First-principles data

amorphous InGaZnO4 quenched at 3 K/ps, Zn atom (bonded to 4 O; 3.27 Å from the defect) at interstitial H (charge +1; as a hydroxyl; nearest metals Zn at 2.5 Å, In at 2.6 Å, Ga at 2.9 Å, Zn at 2.9 Å and Zn at 3.1 Å) by r²SCAN (remark: such values missed their lab check; a learned potential made the glass; includes a lasting rearrangement of the glass) → quadrupole coupling C_Q of ⁶⁷Zn 21.3 MHz, field-gradient asymmetry η 0.41